formula  system  method  remark  thermodynamically stable charge state for all Fermi levels in the gap of amorphous In3GaZn2O8 [e]
interstitial H near the interface of amorphous Al2O3 on amorphous In3GaZn2O8  6.8 Å into the amorphous In3GaZn2O8 from interface 2, bonded to 1 O at charge +1, bonded to 1 In + 1 Zn at charge -1  HISS  one site in one model; shallow levels aren't counted  1
interstitial H atom in the vicinity of the a-HfO2/a-In3GaZn2O8 interface  7.0 Å into the amorphous In3GaZn2O8 from interface 2, bonded to 1 O at charge +1, bonded to 2 In at charge -1  HISS  one site in one model; shallow levels aren't counted  1